r2SCAN meta-GGA predicts that BaMoRuP2 [I-4m2] has a 3p-projected electron count per P site in the occupied bands of 3.8 and a centroid of the occupied P 3p PDOS (E_F = 0) of -3.93 eV.

r2SCAN meta-GGA predicts that Ni7GaSb2As2 [I4/mmm] has a 4p-projected electron count per As site in the occupied bands of 3.7 and a centroid of the occupied As 4p PDOS (E_F = 0) of -3.77 eV.

r2SCAN meta-GGA predicts that MoNiP2 [Pnma, No. 62] has a 4d-projected electron count per Mo site in the occupied bands of 5.5, a centroid of the occupied Mo 4d PDOS (E_F = 0) of -3.77 eV, a 3d-projected electron count per Ni site in the occupied bands of 8.8, a centroid of the occupied Ni 3d PDOS (E_F = 0) of -3.06 eV, a 3p-projected electron count per P site in the occupied bands of 3.5 and a centroid of the occupied P 3p PDOS (E_F = 0) of -5.24 eV.

r2SCAN meta-GGA gives TmNi4In [F-43m] a 5d-projected electron count per Tm site in the occupied bands of 2.5, a centroid of the occupied Tm 5d PDOS (E_F = 0) of -2.98 eV, a 3d-projected electron count per Ni site in the occupied bands of 8.9, a centroid of the occupied Ni 3d PDOS (E_F = 0) of -1.87 eV, a 5s-projected electron count per In site in the occupied bands of 1.2 and a centroid of the occupied In 5s PDOS (E_F = 0) of -6.69 eV.

r2SCAN meta-GGA gives Na4(AsO4)(OH) [Pnma, No. 62] a 2p-projected electron count per O site in the occupied bands of 5.1 and a mean energy of the filled oxygen 2p states measured from the valence band edge of -1.51 eV.

r²SCAN+rVV10 gives C17H16N2O5 [Cc, No. 9] a 2p-projected electron count per N site in the occupied bands of 2.5 and a mean energy of the filled nitrogen 2p states measured from the valence band edge of -6.76 eV.

r2SCAN meta-GGA predicts that Ba2NiRhZn6 [R-3m, No. 166] has a 5p-projected electron count per Ba site in the occupied bands of 6.0, a centroid of the occupied Ba 5p PDOS (E_F = 0) of -14.04 eV, a 3d-projected electron count per Ni site in the occupied bands of 9.1, a centroid of the occupied Ni 3d PDOS (E_F = 0) of -1.93 eV, a 4d-projected electron count per Rh site in the occupied bands of 8.9 and a centroid of the occupied Rh 4d PDOS (E_F = 0) of -2.49 eV.

r²SCAN+rVV10 gives LiUI4Cl2 [C2, No. 5] a 6d-projected electron count per U site in the occupied bands of 2.6, a 5f-projected electron count per U site in the occupied bands of 2.8, a mean energy of the filled uranium 5f states measured from the valence band edge of -0.98 eV, a 5p-projected electron count per I site in the occupied bands of 5.1, a mean energy of the filled iodine 5p states measured from the valence band edge of -1.41 eV and a 3p-projected electron count per Cl site in the occupied bands of 5.3.

r2SCAN meta-GGA predicts that YPbSn [Cmcm, No. 63] has a 4d-projected electron count per Y site in the occupied bands of 2.1, a centroid of the occupied Y 4d PDOS (E_F = 0) of -2.00 eV, a 6s-projected electron count per Pb site in the occupied bands of 1.6, a centroid of the occupied Pb 6s PDOS (E_F = 0) of -8.42 eV, a 6p-projected electron count per Pb site in the occupied bands of 2.5 and a centroid of the occupied Pb 6p PDOS (E_F = 0) of -2.41 eV.

r2SCAN meta-GGA gives Pt9Al2Sb [P4/mmm] a 5p-projected electron count per Sb site in the occupied bands of 3.0 and a centroid of the occupied Sb 5p PDOS (E_F = 0) of -6.08 eV.

r2SCAN meta-GGA gives CeMn2Al10 [Cmcm, No. 63] a 5d-projected electron count per Ce site in the occupied bands of 2.6, a centroid of the occupied Ce 5d PDOS (E_F = 0) of -2.68 eV, a 4f-projected electron count per Ce site in the occupied bands of 1.1, a centroid of the occupied Ce 4f PDOS (E_F = 0) of -0.44 eV, a 3d-projected electron count per Mn site in the occupied bands of 6.0 and a centroid of the occupied Mn 3d PDOS (E_F = 0) of -2.15 eV.

r2SCAN meta-GGA gives BaThV2O8 [P-3m1, No. 164] a 3d-projected electron count per V site in the occupied bands of 2.9, a mean energy of the filled vanadium 3d states measured from the valence band edge of -2.66 eV, a 2p-projected electron count per O site in the occupied bands of 4.8 and a mean energy of the filled oxygen 2p states measured from the valence band edge of -1.63 eV.

r2SCAN meta-GGA predicts that Zn2InGa4 [Immm] has a 4s-projected electron count per Ga site in the occupied bands of 1.2, a centroid of the occupied Ga 4s PDOS (E_F = 0) of -5.98 eV, a 4p-projected electron count per Ga site in the occupied bands of 2.3 and a centroid of the occupied Ga 4p PDOS (E_F = 0) of -3.92 eV.

r2SCAN meta-GGA gives Sc6Ga2Al [P-62m, No. 189] a 3p-projected electron count per Al site in the occupied bands of 2.8 and a centroid of the occupied Al 3p PDOS (E_F = 0) of -1.87 eV.

r2SCAN meta-GGA gives Ti2MnGa2 [P4/mbm, No. 127] a 3d-projected electron count per Ti site in the occupied bands of 2.9, a centroid of the occupied Ti 3d PDOS (E_F = 0) of -1.42 eV, a 3d-projected electron count per Mn site in the occupied bands of 5.6, a centroid of the occupied Mn 3d PDOS (E_F = 0) of -2.66 eV, a 4s-projected electron count per Ga site in the occupied bands of 1.2 and a centroid of the occupied Ga 4s PDOS (E_F = 0) of -6.91 eV.

r2SCAN meta-GGA gives V2Rh2Au [P4/mbm] a 3d-projected electron count per V site in the occupied bands of 3.8, a centroid of the occupied V 3d PDOS (E_F = 0) of -2.09 eV, a 4d-projected electron count per Rh site in the occupied bands of 8.3, a centroid of the occupied Rh 4d PDOS (E_F = 0) of -3.29 eV, a 5d-projected electron count per Au site in the occupied bands of 9.6 and a centroid of the occupied Au 5d PDOS (E_F = 0) of -4.71 eV.

r²SCAN+rVV10 gives TlPaS3 [R-3, No. 148] a 6s-projected electron count per Tl site in the occupied bands of 1.9, a mean energy of the filled thallium 6s states measured from the valence band edge of -4.13 eV, a 6p-projected electron count per Tl site in the occupied bands of 0.8, a 6d-projected electron count per Pa site in the occupied bands of 2.7, a 5f-projected electron count per Pa site in the occupied bands of 1.6 and a mean energy of the filled protactinium 5f states measured from the valence band edge of -1.74 eV.

r2SCAN meta-GGA gives Ba4AgAu2 [Pnma] a 5p-projected electron count per Ba site in the occupied bands of 6.0, a centroid of the occupied Ba 5p PDOS (E_F = 0) of -14.46 eV, a 4d-projected electron count per Ag site in the occupied bands of 9.9, a centroid of the occupied Ag 4d PDOS (E_F = 0) of -4.85 eV, a 5d-projected electron count per Au site in the occupied bands of 9.8 and a centroid of the occupied Au 5d PDOS (E_F = 0) of -4.80 eV.

r2SCAN meta-GGA gives Ca2MgPd4Ge3 [P-4m2] a 4d-projected electron count per Pd site in the occupied bands of 9.4, a centroid of the occupied Pd 4d PDOS (E_F = 0) of -3.57 eV, a 4s-projected electron count per Ge site in the occupied bands of 1.6, a centroid of the occupied Ge 4s PDOS (E_F = 0) of -8.88 eV, a 4p-projected electron count per Ge site in the occupied bands of 3.3 and a centroid of the occupied Ge 4p PDOS (E_F = 0) of -3.12 eV.

r2SCAN meta-GGA predicts that Ta2O5 (tantalum pentoxide) [P2/m, No. 10] has a 5d-projected electron count per Ta site in the occupied bands of 2.3, a mean energy of the filled tantalum 5d states measured from the valence band edge of -4.26 eV, a 2p-projected electron count per O site in the occupied bands of 4.9 and a mean energy of the filled oxygen 2p states measured from the valence band edge of -2.88 eV.

r²SCAN+U predicts that Ti4V(PO4)6 [R-3, No. 148] has a 3d-projected electron count per Ti site in the occupied bands of 1.9, a mean energy of the filled titanium 3d states measured from the valence band edge of -5.82 eV, a 3d-projected electron count per V site in the occupied bands of 3.4, a mean energy of the filled vanadium 3d states measured from the valence band edge of -0.63 eV, a 3p-projected electron count per P site in the occupied bands of 1.0 and a mean energy of the filled phosphorus 3p states measured from the valence band edge of -7.14 eV.

r²SCAN+rVV10 predicts that Ca2Mg(NO3)6·12H2O [R-3] has a 2p-projected electron count per N site in the occupied bands of 1.8, a mean energy of the filled nitrogen 2p states measured from the valence band edge of -7.46 eV, a 1s-projected electron count per H site in the occupied bands of 0.4, a mean energy of the filled hydrogen 1s states measured from the valence band edge of -6.69 eV, a 2p-projected electron count per O site in the occupied bands of 4.7 and a mean energy of the filled oxygen 2p states measured from the valence band edge of -3.13 eV.

r2SCAN meta-GGA predicts that La3InGa2 [P4/mmm, No. 123] has a 5d-projected electron count per La site in the occupied bands of 2.2, a centroid of the occupied La 5d PDOS (E_F = 0) of -1.88 eV, a 4f-projected electron count per La site in the occupied bands of 0.2, a centroid of the occupied La 4f PDOS (E_F = 0) of -1.03 eV, a 5s-projected electron count per In site in the occupied bands of 1.2 and a centroid of the occupied In 5s PDOS (E_F = 0) of -5.34 eV.

r²SCAN+U predicts that BaCr(AsO4)2 [C2/m, No. 12] has a 4p-projected electron count per As site in the occupied bands of 1.2, a mean energy of the filled arsenic 4p states measured from the valence band edge of -4.86 eV, a 2p-projected electron count per O site in the occupied bands of 5.0 and a mean energy of the filled oxygen 2p states measured from the valence band edge of -2.63 eV.